Calculated properties

Task: estimate the PBEsol result for tetragonal AlTaW₆ (P4/mmm, tetragonal).
Answer: G_H 102.8 GPa, Hill-averaged Young's modulus 273.9 GPa, elastic stiffness c11 424.2 GPa, elastic stiffness c12 180.8 GPa, elastic stiffness c13 216.3 GPa and elastic stiffness c33 385.6 GPa

Q: What does PBEsol give for rhombohedral ordered Ba₀.₅Ca₀.₅F (R3̄m, rhombohedral) (uniaxial ε_[112̄0] = +1.6%, ε_⊥ = 0) (remark: without LO-TO splitting)?
A: The highest Γ-point phonon frequency is 307 cm-1.

Measurements on Mg0.5Zn0.5O (alloy) find a band gap of 4.5 eV (film).
Task: estimate the DD-r2SCANH result for orthorhombic ordered Mg₀.₅Zn₀.₅O (Pmn2₁, orthorhombic) (under biaxial strain of +1.6% in the (001) plane).
Answer: calculated bandgap 4.70 eV

Q: What does r²SCAN give for BaRaSe2 (Pmmm) (3 + 3 superlattice)?
A: The mean atomic volume is 38.4 Å3/atom.

Q: What does r²SCAN give for cubic AgNNi₃ (Pm3̄m, cubic)?
A: The calculated bandgap is 0.00 eV.

Task: estimate the HSE06 result for tetragonal As₄GeMg₂Sn (I4̄, tetragonal).
Answer: lowest optical phonon frequency at Γ (imaginary shown as negative) 71.95 cm-1

Task: estimate the r²SCAN result for hexagonal Ga₂Mn (P6/mmm, hexagonal) (remark: doubtful).
Answer: largest local magnetic moment (spin contribution) 4.075 μ_B

Q: What does PET-MAD-S 1.6 (machine-learned potential) give for hexagonal Mo₃N₅Zr₂ (P6̄m2, hexagonal)?
A: The bulk modulus B_0 is 248 GPa.

Q: What does mBEEF give for tetragonal BInN₂ (P4̄m2, tetragonal) (-1.5% [001] uniaxial strain)?
A: The mean atomic volume is 9.9 Å3/atom.

Q: What does HSE06 give for monoclinic CdHgS₄Se₂Zn₄ (Cm, monoclinic)?
A: The highest Gamma-point phonon wavenumber of the calculated cell is 307.7 cm-1 and the ΔE_mix vs. Imm2 HgZn₂S₂Se and Imm2 CdZn₂S₂Se is -0.277 meV atom⁻¹.

Q: What does MS0 give for triclinic AuCl₆Zr (P1̄, triclinic) (remark: doubtful: it includes the strain energy of another functional's geometry)?
A: The E_form is -1.20 eV atom⁻¹.

Experimentally, W (Im-3m) has a resistivity of 5.5 μΩ cm (bulk value).
Q: What does PBEsol give for W (Im-3m)?
A: The intrinsic resistivity at 300 K is 5.1 uOhm cm.

Q: What does r²SCAN give for orthorhombic Ni₅V (Cmmm, orthorhombic)?
A: The E_form is -0.13 eV atom⁻¹.

Q: What does rev-vdW-DF2 give for 1T-HfSe2 (P-3m1)?
A: The mean atomic volume is 25.1 Å3/atom.

Q: What does MACE-MPA-0 (machine-learned potential) give for BaMnZnF6 (P312)?
A: The bulk modulus B_0 is 55 GPa.

Q: What does HSE06 give for tetragonal AsGa₄P₂Sb (P4̄2m, tetragonal)?
A: The calculated bandgap is 1.04 eV.